When SnIr2Se3 (Pm) is calculated with r²SCAN+rVV10, the heat of formation is -0.42 eV/atom. When Ti$_{2}$SnC MAX phase is calculated with DFT (PBEsol), the volume is 14.5 Å3/atom. When ScOCl (Pmmn) is calculated with r²SCAN+rVV10 with independent particles and HSE06's gap, the electronic contribution to the relative permittivity at the independent-particle level is 3.42, the Abbe value is 38.4, the difference in optical absorption threshold between polarizations is 0.31 eV, the maximum theoretical power conversion efficiency (PCE) of a solar absorber layer 500 nm thick is 0.0 % and the absorption coefficient at 589 nm is 0.00 per μm. We ran r2SCAN meta-GGA on YNiSi (I4$_{1}$md) and found that its heat of formation is -0.84 eV/atom. When RbBe$_{2}$F$_{5}$ (R32) is calculated with r²SCAN, of the electrons alone, at long wavelengths, the refractive index n is 1.336 and the n$_{max}$ − n$_{min}$ is 0.001. When RbBe2F5 (phase not stated) is measured, the refractive index is 1.332 (mean index). When CaCu$_{2}$P$_{2}$ (I4/mmm) is calculated with r2SCAN meta-GGA, the heat of formation is -0.65 eV/atom. When defect chalcopyrite CdAl$_{2}$Se$_{4}$ (I-4) is calculated with r2SCAN meta-GGA, the calculated Kane energy at the minimum direct band gap is 7.44 eV and the calculated energy of the absorption threshold above the fundamental gap is 0.08 eV. We ran r2SCAN meta-GGA on Zn2Sn5P4Cl4 (P2/m) and found that its ρ$_{calc}$ is 4.22 g/cm3, its energy relative to competing phases is 148 meV/atom, its E$_{coh}$ per atom is 2.99 eV/atom and its DOS at E$_{F}$ is 0.25 per eV per atom. When Ta$_{2}$N (Pnnm) is calculated with r2SCAN meta-GGA, the heat of formation is -1.00 eV/atom. Measurements on Ta2N (hexagonal L'3, P63/mmc) find a formation enthalpy of -64.7 kcal/mol (298 K). When Na$_{2}$Zr$_{3}$H$_{4}$O$_{5}$ (R3m) is calculated with r²SCAN+rVV10, the net spin moment is 0.00 μB per atom. We ran r²SCAN+rVV10 on KAuS$_{2}$ (Pmmm) and found that its volume is 25.3 Å3/atom. When Pt$_{5}$CdSb (P4/mmm) is calculated with r2SCAN meta-GGA, the net spin moment is 0.00 μB per atom.